First-principles data

| compound | symmetry | system | method | remark | result |
|---|---|---|---|---|---|
| amorphous Hf₀.₅Zr₀.₅O₂/amorphous SiO₂ heterostructure | - | O atom (bonded to 3 Zr at 2.02 to 2.09 Å; 2.3 Å from the defect's centre; 5.2 Å into the amorphous Hf0.5Zr0.5O2 from the interface) at an O vacancy (charge 0; 5.6 Å into the amorphous Hf0.5Zr0.5O2 from the interface) in a stack | PBEsol ΔSCF on HSE06 geometries | atoms' shifts narrowly missed their lab check; one small model of the interface; includes a wider rearrangement of the stack | ΔBE(O 1s) vs. the interior mean of defect-free amorphous Hf₀.₅Zr₀.₅O₂ -0.03 eV; initial-state contribution to the O 1s core-level shift relative to the mean line position inside defect-free amorphous Hf₀.₅Zr₀.₅O₂ 0.03 eV; screening contribution to the O 1s binding-energy shift with respect to the average inside the a-Hf₀.₅Zr₀.₅O₂ without the defect -0.06 eV |
| hydroxylated α-Al2O3(0001), with 15.3 bridging OH per nm² | - | C atom (bonded to 2 H, O and C; one of 5 alike) of intact adsorbed Ta(OEt)5, coverage 0.73 per nm² | PBEsol ΔSCF on r2SCAN+rVV10 geometries | not checked against measurements | core-level C 1s binding-energy shift (relative to C bonded to 2 H, O and C in gaseous Ta(OEt)5) -0.99 eV |
| Co interstitial in a-Sc₂O₃ | - | net charge +2, mean of the cells | r2SCAN+rVV10 on r2SCAN geometries | not checked against measurements; a learned potential made the glass | migration energy barrier to a distance of 10 Å, referenced to the lowest site 1.84 eV |
| α-quartz germanium dioxide | P3₁21, no. 152 | oxygen monovacancy next to a fluorine-on-oxygen substitution, net charge +1 e | DFT (r2SCAN) | such values missed their lab check | Ge 2p binding energy shift relative to defect-free bulk in the initial-state approximation (single atom 1.2 Å from the defect centre) 1.37 eV; O 1s binding energy shift relative to defect-free bulk in the initial-state approximation (single atom 1.8 Å from the defect centre) 0.82 eV; O 1s binding energy shift relative to defect-free bulk in the initial-state approximation (single atom 2.1 Å from the defect centre) 0.71 eV; Ge 2p binding energy shift relative to defect-free bulk in the initial-state approximation (single atom 2.7 Å from the defect centre) 1.06 eV; O 1s binding energy shift relative to defect-free bulk in the initial-state approximation (single atom 3.1 Å from the defect centre) 0.60 eV; O 1s binding energy shift relative to defect-free bulk in the initial-state approximation (single atom 3.2 Å from the defect centre) 2.16 eV |
| the second intermediate in the aqueous cleavage of the Si-N bond of SiF3-N(CH3)SiH3 (a cluster model of SiCN) by HF | - | 3 further explicit waters, etchant at 1 mol/L, associative path; at this point: adduct | B3LYP-D4/C-PCM | - | silicon–nitrogen separation along the bond to the leaving group 1.926 Å |
| reaction CHCHC* → CHC* + CH* on the Ru/Si termination of CsCl-type RuSi(110) precovered by Si at 14.4 per nm² | - | supercell area of 0.97 nm² | harmonic transition-state theory on RPBE//rev-vdW-DF2 | the surface itself rearranges; an adsorbed state may be short-lived; the barrier may be far too high, as the path may not begin at the reactant's lowest pose; the products may have a lower form, or attract | log10 of the reverse rate coefficient in s⁻¹ per surface site at 300 °C, for unit coverages of the reacting species -3.4 |
| monoclinic zirconia | P2₁/c, no. 14 | yttrium-on-zirconium substitution next to a chlorine-on-oxygen substitution, charge -1, spin 1/2, on the O site with 3 Zr at a mean 2.09 Å, about C1 symmetry, nucleus: Zr with 7 O at 2.06 to 2.29 Å, 5.56 Å from the atom with the most spin | hybrid DFT (HSE06) | hardly checked against measurements for such a metal; much of the isotropic part may be the PAW potential's error; the isotropic part is numerically unsure by about 3 MHz; the orbital term is left out, and may be large; the isotropic part lacks core polarization | zirconium-91 principal hyperfine coupling (smallest in magnitude) -4.93 MHz; intermediate-magnitude principal value of the ⁹¹Zr hyperfine tensor -5.70 MHz; largest-magnitude principal value of the ⁹¹Zr hyperfine tensor -6.03 MHz |
| AlHF₂ adsorbate on the Al/Ru-terminated RuAl(110) facet | - | - | r2SCAN+rVV10//rev-vdW-DF2 | the same calculation in rev-vdW-DF2 missed its lab check; the slab's lower magnetic state isn't used | binding energy to the surface (negative if bound) -3.07 eV; formation energy w.r.t. Al(s) + HF(g) + H₂(g) -5.24 eV |
| polar orthorhombic (Pca21) ZrO₂ with Y on 12.5% of the cation sites and compensating vacancies on 3.12% of the O sites | - | (001) thin film, in-plane biaxial strain +2%, one Zr₂₈Y₄O₆₂ quasirandom supercell, homogeneous ferroelectric switching with the path passing through the tetragonal polymorph | r2SCAN+rVV10 | not checked against measurements; a more distorted form of the stress-free polar phase is lower; the tetragonal structure is distorted; the reversed state isn't stable | barrier toward the tetragonal phase 8.6 meV per formula unit |
| H₃PO₄-promoted Si–O bond cleavage by water in the aluminum silicate cluster Si(OH)₃-OAl(OH)₂(H₂O) in aqueous solution | - | plus 3 explicit H2O, etchant conc. 1 M, proceeding associatively on a path other than the lowest found | ωB97M-V/C-PCM//B3LYP-D4 | this method missed its lab check; the metal has fewer neighbors than in many solids, so may react far more easily than its film; the metal may hold too few waters; forms with a further bridge, which can be much lower, were left out | overall free-energy barrier ΔG‡ (25 °C, largest climb from the reactants or any earlier minimum) 79.5 kJ/mol |
| amorphous In-Ga-Zn-O (In:Ga:Zn = 1:1:2) | - | O atom (of a hydroxyl; neighbours Ga at 1.85 Å (which has 4 O), Zn at 1.97 Å (4 O); H at 0.996 Å; 1.0 Å from the defect) at interstitial H (charge -1; as a hydroxyl; nearest metals Ga at 2.3 Å, Zn at 2.5 Å, Ga at 2.5 Å, Ga at 2.8 Å and Zn at 3.0 Å) | DFT (r2SCAN) | such values missed their lab check; a learned potential made the glass; metals trap two of the electrons, and in HSE06 such forms are almost never as stable as charge +1; includes a lasting rearrangement of the glass | oxygen-17 quadrupolar coupling C_Q 5.88 MHz; quadrupolar asymmetry parameter ηQ 0.51 |
| the reaction (CH3)2NNH2* → CH3N(CH2)NH2* + H* on Mo(110) precovered with 2.3 acac per nm² | - | 1.75 nm² cell, acac: acetylacetonate | optB88-vdW//rev-vdW-DF2 | the same calculation in rev-vdW-DF2 missed its lab check on clean surfaces' barriers; the layer has a lower arrangement that the search missed | activation energy from the adsorbed reactant 0.57 eV |
| amorphous In-Ga-Zn-O (In:Ga:Zn = 1:1:4) | - | O atom (bonded to 2 In and 2 Zn; 2.98 Å from the defect) at an O vacancy holding two H (charge +2; as one H on metal and a hydroxyl; the missing O was bonded to 2 In and 2 Zn; nearest metals In at 1.9 Å, Zn at 2.1 Å, Zn at 2.2 Å, Ga at 3.1 Å and In at 3.2 Å) | LAK on r2SCAN geometries | such values missed their lab check; a learned potential made the glass | oxygen-17 quadrupolar coupling C_Q -3.51 MHz |
| hexagonal La2O3 | P-3m1 | Y on La's site next to Zr on La's site, in its lowest form at each charge | DD-r2SCAN | not checked against measurements | relaxation volume at charge -1, Fermi level at the top of the valence band -6.8 Å3; ΔV_rel (q = -1, EF = EC) -7.3 Å3; dE_f/dε_∥ ((001) biaxial strain, tension positive, charge state -1, EF = E_VBM) 125 meV/%; lowest slope of formation energy vs. tensile strain among defect orientations, uniaxial stress along [100], charge -1, Fermi level at the valence band maximum -46 meV/%; strain coefficient of the formation energy (tension positive) for uniaxial loading along [100] with free lateral relaxation, most positive over orientations, charge -1, Fermi level at EV 59 meV/% |
| pristine In₀.₅Ga₀.₅As (110) facet | - | N atom (in F2N; bonded to 2 F, and to As of the surface) of reacted NF3 (split into F2N (on As) and F (on Ga and In)), adsorption density 0.69 nm⁻² | r2SCAN ΔSCF on r2SCAN+rVV10 geometries | not checked against measurements; the alloy is an ordered stand-in; other products may be lower; less sure, as electrons probably drifted into a level that the hole pulls down | N 1s CLS relative to N coordinated to 3 F in an isolated NF₃ molecule -7.54 eV; N 1s core-level shift minus its initial-state part, relative to N bonded to 3 F in gas-phase NF₃ -3.79 eV |
| reaction AlH3(N(CH3)3)* → AlH3* + N(CH3)3* on Ru(0001) precovered with 2.5 acac per nm² | - | 1.59 nm² cell, acac: acetylacetonate | optB88-vdW//rev-vdW-DF2 | the same calculation in rev-vdW-DF2 missed its lab check on clean surfaces' barriers; the barrier may be too high, as the path starts above the reactants' lowest state; only an estimate, as no saddle converged; the clean surface's cell may differ in width | coverage-induced shift of the transition-state energy from its clean-surface value, both relative to the gas phase 1.21 eV |
| (101)-oriented alpha-cristobalite SiO₂ with 4.9 Q3 Si-OH surface sites per nm² | - | band of the wag of OH2 bonded to Mg (mixed with the rock of OH2 bonded to Mg; skeletal bend at Si bonded to four O; one mode per cell) at the reacting site before the step Mg-O-H* + Hf(NMe2)4 → Mg-O-Hf(NMe2)3* + HNMe2 (earlier: MgCp2 binds at O-H and loses Cp as CpH, then H2O replaces the grafted group's Cp with OH, releasing CpH), 1.6 nm² surface cell | DFT (PBEsol) | such values missed their lab check in r2SCAN+rVV10; other bonds also changed, which the equation doesn't show | harmonic vibrational wavenumber ν̃ 913 cm-1 |
| amorphous In-Ga-Zn-O (In:Ga:Zn = 3:1:1) | - | O atom (neighbours Ga at 1.91 Å (which has 4 O), Zn at 2.05 Å (4 O), In at 2.27 Å (5 O), In at 2.32 Å (5 O); 2.73 Å from the defect) at an O vacancy (charge 0; the missing O was bonded to 3 In; nearest metals In at 1.7 Å, In at 1.9 Å, In at 2.0 Å, In at 3.6 Å and Zn at 3.7 Å) | r2SCAN with half a core hole | such values missed their lab check; a learned potential made the glass | O K-edge absorption onset shift relative to the same atom without the defect -0.70 eV; shift of the intensity-weighted mean energy of the O K-edge absorption vs. the same atom with the defect absent -0.22 eV |
| clean (100) face of silicon with p(2×2)-ordered buckled dimers | - | band of the Si-N stretch of N bonded to two C and Si (mixed with the symmetric N-C stretch of CH3 bonded to N; one mode per cell) at the reacting site after the step HfCp(NMe2)3 → Hf(C5H5)(NMe2)2* + NMe2*, 1.2 nm² surface cell | DFT (PBEsol) | the product may have lower forms | average bond length for the stretching mode 1.762 Å |
| titanium nitride | Fm3̄m, no. 225 | rhodium diffusing by the vacancy mechanism, substituting for Ti, as a complex with a vacant Ti site | DFT (r2SCAN) | not checked against measurements | solute–vacancy binding enthalpy at 0 K (positive when the pair is bound) 0.18 eV |
| freestanding (1̄11)-oriented monoclinic Hf₀.₅Zr₀.₅O₂ (P21/c) thin film with a thickness of 6 cation layers | - | Hf and Zr in alternate planes, bare, doped with 1 Ce for Hf per 44 Å² cell, dopants in the second cation layer | LDA on r2SCAN+rVV10 geometries | not checked against measurements | solution energy per Ce, taking up fluorite CeO₂ and giving off monoclinic HfO₂ 0.762 eV per Ce; vacuum-level step change ΔΔE_vac (doped minus undoped, dopant side minus opposite side) -0.04 eV |
| diffusion of the pair of substitutional Cl and a vacancy on Al sites along the Σ5 (210)[001] symmetric tilt grain boundary in L12 Al3Sc | - | - | DFT (r2SCAN) | not checked against measurements | defect formation energy at the boundary minus that of the same defect in bulk Al₃Sc -2.43 eV |
| an extra Ga atom in amorphous SiOₓ with x = 1.75 | - | charge +1, mean over cells | DFT (r2SCAN) | the glass is a bond-switching model | total spin moment at the initial state (IS) of the hop 0.0 μB; d_min(Ga–X), X = any atom, migration initial state 2.46 Å; E_strain of the glass (initial state of migration) 0.34 eV |
| beta-silicon nitride | - | phosphorus-on-silicon substitution next to a germanium-on-silicon substitution, μ_tot(q = -2) = 1 μB, μ_tot(q = -3) = 0 μB | DD-r2SCAN | it has rearranged away from the named sites; one charge is never the lowest (negative U); the pair isn't bound at some charges | mass-weighted atomic displacement between the relaxed -2 and -3 charge states 2.20 amu^½ Å; largest atom displacement on changing charge state, -2/-3 0.27 Å |
| reaction N2H4* → 2 NH2* on Rh(211) precovered with 1.7 hfac per nm² | - | 1.78 nm² cell, hfac: hexafluoroacetylacetonate | RPBE//rev-vdW-DF2 | the layer rearranges into a higher form than its reference, and a lower one may exist; the layer has a lower arrangement that the search missed; the search may have missed a lower arrangement of the layer | activation energy from the adsorbed reactant 0.01 eV |
| wurtzite gallium nitride | P6₃mc, no. 186 | phosphorus-on-nitrogen substitution next to a boron-on-gallium substitution, charge +1, spin 1/2, about Cs symmetry, nucleus: Ga with 4 N at 1.95 to 2.09 Å, 3.1 Å from the atom with the most spin | PBEsol on HSE06 geometries | this charge is never the stable one; the isotropic part lacks core polarization | A_iso(⁶⁹Ga) -16.8 MHz; ⁶⁹Ga anisotropic hyperfine parameter b (A∥ = a + 2b) 1.85 MHz |
| bixbyite In2O3 | Ia-3 | Rh on In's site, charge +1, spin 1/2, on the In site with 6 O at a mean 2.18 Å, about Ci symmetry, nucleus: In with 6 O at 2.13 to 2.27 Å, 3.34 Å from the atom with the most spin, mean of 2 alike | PBEsol on HSE06 geometries | the isotropic part lacks core polarization | ¹¹⁵In isotropic hyperfine constant -28.5 MHz; anisotropic ¹¹⁵In hyperfine interaction constant b (A∥ = a + 2b) 0.40 MHz |
| the reaction Ir(acac)(CO)2* → Ir(CO)2* + acac* on Ir(111) precovered with 5.0 C2H5 per nm² | - | 1.61 nm² cell, acac: acetylacetonate | harmonic transition-state theory on RPBE//rev-vdW-DF2 | DFT didn't follow the whole path; may be too fast, as any rise to the separated fragments isn't counted | log10 of the reactive uptake coefficient at 300 °C, excluding site blocking by the layer -59.5 |
| 3C-SiC | F-43m | Co on Si's site, net spin 0 μB at charge +1 and 1 μB at charge 0 | DD-r2SCAN | a lower electronic state was found; such values missed their lab check | emission FWHM at 0 K for electron capture in charge state +1 0.41 eV; full width at half maximum of the emission band at 0 K for hole capture at charge 0 0.42 eV |
| diamond-cubic germanium | Fd3̄m, no. 227 | vacancy next to boron at a substitutional site, μ_tot(q = 0) = 1 μB, μ_tot(q = -1) = 0 μB | hybrid DFT (HSE06) | the spin is unsure; the pair isn't bound at some charges; such values missed their lab check | E_rel (q = 0, from the q = -1 geometry) 0.11 eV; dimensionless Huang–Rhys coupling constant S for the defect relaxing in charge state 0 from its charge -1 geometry 9.9; energy of the effective phonon mode at charge 0, 1D configuration coordinate for the 0/-1 transition 11 meV; E_rel (q = -1, from the q = 0 geometry) 0.13 eV; dimensionless Huang–Rhys coupling constant S for the defect relaxing in charge state -1 from its charge 0 geometry 11; energy of the effective phonon mode at charge -1, 1D configuration coordinate for the 0/-1 transition 12 meV |
| (Mg, Hf) co-doped layered hexagonal AlN with 8.33% Mg and 8.33% Hf on the cation sites, layers held flat | - | in-plane cell vectors of the wurtzite phase's (0001) plane scaled by -3% biaxial strain, one special quasi-random Al₄₀Mg₄Hf₄N₄₈ cell | DFT (LDA) | not checked against measurements | unit-cell edge length a 3.060 Å; cell length c 4.599 Å |
| single W adatom on the Cu(111) surface whose outermost layer is one-quarter Cr | - | - | r2SCAN+rVV10 | not checked against measurements; the search for paths was incomplete; a saddle lies slightly off the traced path; functionals disagree on its spin; the added element's arrangement is assumed | activation energy for adatom hopping along the easiest direction 0.187 eV |